Within one-shot HSE06 on r2SCAN+rVV10 orbitals and geometries, a vacuum-separated HfO2 (110) slab containing 10 cation layers and constructed from the monoclinic structure (space group P21/c) (no adsorbates) (remark: not checked against measurements; the k-mesh can miss a band edge) is found to have an average ionization potential of the two surfaces of 6.83 eV, an electron affinity averaged over both surfaces of 1.51 eV and a calculated bandgap energy (counting any surface states) of 5.32 eV.
Within one-shot HSE06 on r2SCAN+rVV10 orbitals and geometries, a free-standing (001) slab of tetragonal (P42/nmc) ZrO2 with 8 cation layers (Miller indices referred to a 3.6 × 3.6 × 5.2 Å cell, 2 H2O adsorbed per 26 Å² surface cell on each side) (remark: not checked against measurements; it may have no barrier to the lower form; sensitive to the arrangement of H; only metastable; the k-mesh can miss a band edge) is found to have an average ionization potential of the two surfaces of 7.35 eV, an electron affinity averaged over both surfaces of 1.69 eV and a calculated bandgap energy (counting any surface states) of 5.66 eV.
a free-standing (001) film of 6 cation layers cut from monoclinic (P21/c) Hf0.5Zr0.5O2 (Hf and Zr in alternate planes, at +1.5% biaxial strain, bare) was studied in one-shot HSE06 on r2SCAN+rVV10 orbitals and geometries (remark: this method missed its lab check; the k-mesh can miss a band edge), where its bulk-based ionization potential (IP) of the surface with higher E_vac equals 8.35 eV and its bulk-referenced ionization potential on the side with the lower vacuum level equals 8.27 eV.